Calculated properties

Formula & Space group & Theory & Result \\
\hline
orthorhombic YScS & Pmmn, orthorhombic & r2SCAN & DOS(E$_F$) 0.62 per eV per atom \\
Cu2Zn3(AsO4)4 & P1 & HSE06 & computed minimum direct band gap 2.13 eV; computed band gap including spin-orbit coupling 2.09 eV \\
cubic MgHfCoRh & F$\bar{4}$3m, cubic & r2SCAN & average volume of magnesium atoms by Bader partitioning 5.2 Å3; average volume of hafnium atoms by Bader partitioning 13.7 Å3; average volume of cobalt atoms by Bader partitioning 18.0 Å3; average volume of rhodium atoms by Bader partitioning 24.3 Å3 \\
rhombohedral K$_4$IO$_6$ & R$\bar{3}$c, rhombohedral & r2SCAN & number of electrons in occupied 3p states per K atom 6.0; centre of gravity of the occupied K 3p states with respect to the Fermi energy -11.97 eV; number of electrons in occupied 5p states per I atom 1.4; centre of gravity of the occupied I 5p states with respect to the Fermi energy -5.48 eV; number of electrons in occupied 2p states per O atom 5.0; centre of gravity of the occupied O 2p states with respect to the Fermi energy -1.86 eV \\
tetragonal La$_2$AgAu$_3$Sn$_4$ & P$\bar{4}$m2, tetragonal & r2SCAN & NN Au–Sn separation 2.65 Å; NN Ag–Sn separation 2.76 Å; NN La–Sn separation 3.49 Å \\
Fe13O14 & R-3 & r²SCAN+U & magnetization 0.17 T; spin polarization at E$_F$ 100 % \\
C4H14N2O10Te2V2 & P-1 & r²SCAN+U+rVV10 & bulk/shear modulus ratio 2.32; longitudinal acoustic velocity 3.73 km s⁻¹; sound velocity v$_T$ (shear mode) 1.95 km s⁻¹; v$_m$ 2.18 km s⁻¹; Debye temperature θ$_D$ 305 K; minimum phonon thermal conductivity 0.94 W m⁻¹ K⁻¹ \\
tetragonal SrIrSi$_3$ & I4mm, tetragonal & r2SCAN & Fermi-level DOS projected onto Sr 4d orbitals (per eV per Sr atom) 0.24; Fermi-level DOS projected onto Ir 5d orbitals (per eV per Ir atom) 0.36; Fermi-level DOS projected onto Si 3p orbitals (per eV per Si atom) 0.27 \\
cubic Ba$_2$AlPaS$_6$ & Fm$\bar{3}$m, cubic & HSE06 & computed minimum direct band gap 2.59 eV; computed band gap including spin-orbit coupling 2.29 eV; computed min. direct gap (incl. SOC) 2.48 eV \\
orthorhombic V$_6$MoRh & Cmmm, orthorhombic & r2SCAN & Fermi-level DOS projected onto V 3d orbitals (per eV per V atom) 0.77; Fermi-level DOS projected onto Mo 4d orbitals (per eV per Mo atom) 0.32; Fermi-level DOS projected onto Rh 4d orbitals (per eV per Rh atom) 0.24 \\
monoclinic KSrMnBr$_5$ & C2/c, monoclinic & r²SCAN+U+rVV10 & volume 36 Å3/atom \\
orthorhombic CaMg$_6$Ga & Amm2, orthorhombic & r2SCAN & plasma frequency 4.69 eV; root-mean-square Fermi velocity 6.98 ×10⁵ m/s; interconnect figure of merit ρλ 16.5 ×10⁻¹⁶ Ω m²; lowest free-carrier plasma energy 4.08 eV; maximum Drude plasma frequency 5.39 eV; ρ$_{0λ}$ along the best axis 13.5 ×10⁻¹⁶ Ω m² \\